DFT results

SrPbGeSe4 (space group Ama2); GGA-PBEsol; alloy formation enthalpy from the Ama2 parent compounds Sr2GeSe4 and Pb2GeSe4 -10.62 meV atom⁻¹